| crystal | symmetry | method | magnetic moment per atom [μ_B/atom] |
|---|---|---|---|
| Pd3Au2H | Imm2 | r²SCAN | 0.0 |